Simulation summary

## MgHf2O5 (Cmcm)
r2SCAN meta-GGA results
highest zone-centre vibration of the computed cell: 745.8 cm⁻¹

## MoF3 (C2/m)
rVV10 results
highest zone-centre vibration of the computed cell: 646.5 cm⁻¹

## SrO2 (I4/mmm)
r2SCAN meta-GGA results
highest zone-centre vibration of the computed cell: 928.9 cm⁻¹

## NaCl-type MoN
SevenNet-l3i5 (machine-learned potential) results
highest zone-centre vibration of the computed cell: 307.3 cm⁻¹

## LuScV2O8 (I-4m2)
HSE06 hybrid DFT results
highest zone-centre vibration of the computed cell: 964.4 cm⁻¹
energy of mixing from ScVO4 and LuVO4 in the I41/amd structure: 9.093 meV/atom

## SrAgPO4 (Cmcm)
MACE-MPA-0 (machine-learned potential) results
highest zone-centre vibration of the computed cell: 996.4 cm⁻¹

## ordered Hf0.5Ti0.5Se2 (Pmn21)
MACE-MPA-0 (machine-learned potential) results
highest zone-centre vibration of the computed cell: 248.7 cm⁻¹

## Li2MgCl4 (Cmmm)
r2SCAN meta-GGA results
highest zone-centre vibration of the computed cell: 384.4 cm⁻¹

## CaCl2 (Fm-3m)
r2SCAN meta-GGA results
highest zone-centre vibration of the computed cell: 232.6 cm⁻¹

## SrGe2Cl6 (C2/m)
r2SCAN+rVV10 results
highest zone-centre vibration of the computed cell: 263.0 cm⁻¹

## B2SiGe3P2 (C2)
HSE06 hybrid DFT results
highest zone-centre vibration of the computed cell: 743.8 cm⁻¹
energy of mixing from BSi2P and BGe2P in the I-42d structure: 1.455 meV/atom

## In4NPSb2 (I-4)
SG4 results
highest zone-centre vibration of the computed cell: 473.7 cm⁻¹